{"formula": "HfAl2O5 in non-crystalline form", "case": "reaction Al-O + H2 → Al-H + H-O of one molecule with one Al-O bond, final state for a typical Al–O bond (1.79 Å), Al coordinated by 4 O, leaving O coordinated by 1 Al and 2 Hf, angles to the bond 120° and 128°", "xc": "r²SCAN+rVV10", "remark": "a learned potential made the glass; other bonds change too; the attacked bond doesn't fully break", "separation between the Al under attack and the departing O [Å]": 1.95, "internuclear distance r between the target aluminum and the molecule's hydrogen atom that attacks it [Å]": 1.70, "distance between the molecule's attacking and transferred hydrogen atoms [Å]": 2.50, "distance between the leaving O and the transferred H [Å]": 1.00}